Calculated properties

## amorphous SiO2 with 4.1 OH per nm², tricarbonyl(cycloheptatriene)molybdenum adsorbed on a full inhibitor layer of trimethoxy(propyl)silane (bound by Si(nPr)(OMe)3 + H* → SiC5H13O2* + CH4O; 2.8 per nm²), 1.45 nm² cell
ωB97M-V//r2SCAN+rVV10 results
remark: not checked against measurements; one patch of a glass that a learned potential made; the slab has a lower form
molecular adsorption energy (negative if bound): -0.65 eV